First-principles data

Within r²SCAN, Ca_Al-V_Al pair in tetragonal Al4Ca (space group I4/mmm) (remark: this method missed its lab check on diffusion in compounds) is found to have an effective formation energy (stoichiometric crystal at 300 °C) of 2.12 eV. Within r²SCAN+rVV10, Mg- and Ta-codoped o-HfO2 (Pca2₁), Mg at 6.25% and Ta at 12.5% of the cation sublattice (stress-free, one quasi-random Hf26Ta4Mg2O64 cell, single domain, axis 1 the long one and 3 along the polarization as counted from fluorite) (remark: not checked against measurements) is found to have an elastic constant C11 of 371 GPa, an elastic constant C22 of 401 GPa, an elastic constant C33 of 393 GPa, an elastic constant C23 of 126 GPa, an elastic constant C13 of 102 GPa and an elastic constant C12 of 141 GPa.